bixbyite diindium trioxide, beryllium replacing indium (BeIn), charge 0, spin 1/2, on the In site with 6 O at a mean 2.19 Å, about C1 symmetry, nucleus: In with 6 O at 2.14 to 2.28 Å, 2.25 Å from the atom with the most spin / r2SCAN on HSE06 geometries (remark: a lower, rearranged state exists) / quadrupole coupling eQVzz/h of ¹¹⁵In: 165 MHz / net spin on the atom (in its Voronoi cell): -0.005 electrons